r²SCAN+SOC run on RhRuSrP2 (I-4m2), Hf_Sr, substituted fraction x = 1/5 (remark: doubtful: it includes the strain energy of another functional's geometry) finished: ΔE_sub = 3.73 eV
r²SCAN+SOC run on AgPt5Si (P4/mmm), As_Si, substituted fraction x = 1/4 finished: ΔE_sub = 1.47 eV
SG4 run on GaIn4P2As3 (C2), Cd_In (next to 3 As and 1 P), substituted fraction x = 1/12 (remark: doubtful: it includes the strain energy of another functional's geometry) finished: ΔE_sub = 0.89 eV
PET-OMat-S (machine-learned potential) run on In4P2AsSb (Cm), Si_As (site 2 of 2), substituted fraction x = 1/4 finished: ΔE_sub = 1.27 eV